Calculated properties

r2SCAN predicts that hexagonal YHg3 in P63/mmc has a G-modulus of 18 GPa and a Young modulus of 50 GPa.
r2SCAN+rVV10 gives orthorhombic Li2MgSiS4 in Pmn21 a G-modulus of 19 GPa and a Young modulus of 50 GPa.